formula & case & functional & remark & result \\
\hline
gas-phase dissociative electron attachment e⁻ + ZnMe2(thf) → ZnMe(thf)⁻ (as loosely held pieces) + CH3 & thf: tetrahydrofuran & PBE0-D3(BJ)//ωB97X-D3(BJ) & not checked against measurements & thermochemical threshold energy at 0 K 2.29 eV \\
polar orthorhombic Hf$_{0.5}$Zr$_{0.5}$O$_{2}$ (space group 29) with cation-site Gd at 6.25% and compensating O vacancies on 1.56% of the O sublattice & ε$_{xx}$ = ε$_{yy}$ = -1% referred to the polar phase's (001) plane, this phase's own lowest-energy orientation, one SQS realization, Hf$_{15}$Zr$_{15}$Gd$_{2}$O$_{63}$ & r2SCAN+rVV10 & - & effective coordination number of Gd 6.4; mean bond length of Gd 2.286 Å; effective coordination number of Hf 6.7; mean bond length of Hf 2.124 Å; effective coordination number of Zr 6.6; mean bond length of Zr 2.134 Å \\
the first transition state in the aqueous cleavage of the Ge-O bond of GeCl3-OGeH3 (a cluster model of GeO2) by H2O2 (keeping its O-O bond) & 3 further explicit waters, etchant at 1 mol/L, associative path; at this point: Ge-O forms & B3LYP-D4/C-PCM & - & Ge-O distance (bond to the leaving group) 1.754 Å; magnitude of the imaginary frequency 83 cm-1; Ge-O distance (forming bond) 2.494 Å; angle between the forming bond and the bond to the leaving group 77 degrees \\
the reaction cyclo[C(CH(CH3)2)CHCC(CH3)(O)CHCH]* + O* → cyclo[C(CH(CH2)(CH3))CHCC(CH3)(O)CHCH]* + OH* on Ru(10-15) & - & optB88-vdW//rev-vdW-DF2 & the same calculation in rev-vdW-DF2 missed its lab check & activation barrier from the separately adsorbed reactants 1.45 eV \\
β-Ga$_{2}$O$_{3}$ & S$_{O}$ center, neutral defect on the three-coordinate oxygen site adjoining two Ga-centered octahedra, averaged over crystal directions & PBEsol (partly with r2SCAN force constants) + T-matrix and Boltzmann transport & the same calculation in r2SCAN missed its lab check & lattice thermal conductivity at 300 K (1e17 defects/cm³) 17.0 W/(m K); lattice thermal conductivity at 300 K (1e18 defects/cm³) 17.0 W/(m K); lattice thermal conductivity at 300 K (1e19 defects/cm³) 16.8 W/(m K); lattice thermal conductivity at 300 K (1e20 defects/cm³) 15.8 W/(m K); lattice thermal conductivity at 300 K (1e21 defects/cm³) 11.5 W/(m K) \\
hydroxylated (101) surface of α-cristobalite SiO$_{2}$, 4.9 OH nm⁻², all single silanols & reaction O-MoCl4* + H2O + H2O → O-MoCl3(OH)* + HCl + H2O (co-reactant's ligand exchange; following O-H* + MoCl5 → O-MoCl4* + HCl; the grafted Mo is bonded to one O of the surface), slab model with a 1.63 nm² lateral cell & HSE06-D3(BJ)//r2SCAN+rVV10 & not checked against measurements & co-adsorption energy of both molecules before reaction (negative if bound) -1.34 eV; reaction energy (from the separated reactants to the separated products) 0.15 eV; reaction energy (from the separated reactants to the adsorbed products, before desorption) -0.65 eV; desorption energy of both gaseous products 0.80 eV \\
a-MoO$_{3}$ surface (4.1 OH nm⁻²) representing the native oxide of molybdenum & reaction [C6H6N]* + MoO2Cl2 → Cl* + [C6H6N]MoO2Cl at a full inhibitor layer of aniline (bound by aniline + OH* → C6H6N* + H2O; 2.7 per nm²), surface cell area 1.46 nm², p = 10 Pa & transition-state theory on optB88-vdW//r2SCAN+rVV10 & not checked against measurements; an unconfirmed saddle; one patch of a glass that a learned potential made; with estimated vibrations & log10 of the rate constant of the reaction from the adsorbed state in s⁻¹ (400 °C) 3.6 \\
bare W(110) & surface W atom (bonded to 10 W, and to S of the adsorbate; level with the adsorbate-free surface's top heavy atom) beside reacted MeSO3H (split into CH3O2S (on W) and OH (on W)), coverage 0.88 per nm² & r2SCAN on r2SCAN+rVV10 geometries & other products may be lower & Bader charge of W (ground state) 0.12 e; Bader charge of W (with the core hole, counting its charge) -0.47 e \\
clean Cu(111) surface & reaction [C5HF6O2]* + Ru(EtCp)2 → EtCp* + [C5HF6O2]Ru(EtCp)* (Ru(EtCp)2 = bis(ethylcyclopentadienyl)ruthenium) at a full inhibitor layer of hexafluoroacetylacetone (enol) (bound by Hhfac → C5HO2F6* + ½ H2; 2.7 per nm²), 1.48 nm² of surface per supercell & r2SCAN+rVV10 & not checked against measurements; from a constrained structure, not a true saddle & transition-state energy (relative to the separated reactants) 3.50 eV; activation barrier (from the adsorbed state) 4.20 eV \\
O interstitial in amorphous In-Ga-Zn-O (In:Ga:Zn = 3:2:1) & at a site where it rests at charge 0 as a peroxide ion, with O bonded to In at 2.14 Å, In at 2.14 Å, and O bonded to Zn at 1.96 Å, In at 2.24 Å, Zn at 2.30 Å & HISS & a learned potential made the glass; not checked against measurements, and a related check on crystals missed; a single hole may be bound too weakly; one site in one model & effective correlation energy U -0.05 eV \\
sapphire (Al$_{2}$O$_{3}$) & P$_{Al}$ center, charge -1, spin 1/2, about C3 symmetry, nucleus: Al with 6 O at 1.87 to 1.98 Å, 3.18 Å from the atom with the most spin & DD-PBE0 on HSE06 geometries & - & quadrupole coupling eQVzz/h of ²⁷Al 2.42 MHz; net spin on the atom (in its Voronoi cell) 0.009 electrons \\
In-Ga-Zn oxide (amorphous, 1:3:2 metal atomic ratio) & O atom (bonded to 1 In, 1 Ga and 1 Zn; 2.94 Å from the defect) at interstitial H (charge -1; as H on metal; nearest metals Ga at 1.6 Å, Ga at 2.4 Å, Zn at 2.4 Å, Ga at 2.8 Å and Zn at 2.9 Å) & HSE06 on r2SCAN geometries & such values missed their lab check; a learned potential made the glass; usually not the lowest form at this charge; includes a lasting rearrangement of the glass & quadrupole coupling C_Q of ¹⁷O 5.50 MHz \\
Si(100)-(2×1), with one H on each dimer atom & reaction [C4H9O3P]H* + Ru(EtCp)2 → [C4H9O3P]Ru(EtCp)* + EtCpH (Ru(EtCp)2 = bis(ethylcyclopentadienyl)ruthenium) at a full inhibitor layer of butylphosphonic acid (bound by BuPO3H2 + H* → PC4H10O3* + H2; 5.1 per nm²), less one molecule per cell,, 1.18 nm² cell, gas at 10 Pa & transition-state theory on rev-vdW-DF2//r2SCAN+rVV10 & not checked against measurements; a higher saddle may lie on the way; with estimated vibrations & Arrhenius activation energy of the reaction from the adsorbed state (250 °C) 4.08 eV; log10 of the rate constant of the reaction from the adsorbed state in s⁻¹ (250 °C) -28.3; log10 of the reverse rate constant in s⁻¹ (250 °C) -1.3; log10 of the reaction probability per collision (250 °C) -41.1 \\
gaseous GaH2I⁻ & doublet, anion of: dihydridoiodogallium & ωB97X-D3(BJ) & - & Ga-H distance (center to ligand) 1.609 Å; Ga-I distance 2.663 Å; H-Ga-H angle 115 degrees; H-Ga-I angle 105 degrees \\
MoO$_{2}$Cl$_{2}$* on m-HfO$_{2}$(001) fluorinated with 7.6 bridging F per nm² & intact molecule, surface coverage 0.95 nm^-2 & ωB97M-V//r2SCAN+rVV10 & not checked against measurements; partly dissociated, with a bond stretched by over 18%; one of several forms of this termination; the surface is metastable, as it has a lower form & adsorption energy (negative if bound) -2.25 eV \\
amorphous indium gallium oxide with an atomic In:Ga ratio of 1:2 & O atom (neighbours Ga at 1.96 Å (which has 6 O), Ga at 1.98 Å (5 O), In at 2.18 Å (6 O), In at 2.26 Å (5 O)), quenched sample no. 1, free of defects & r2SCAN & not checked against measurements; a learned potential made the glass & initial-state O 1s binding-energy shift (relative to its element's mean in the defect-free film) 0.26 eV \\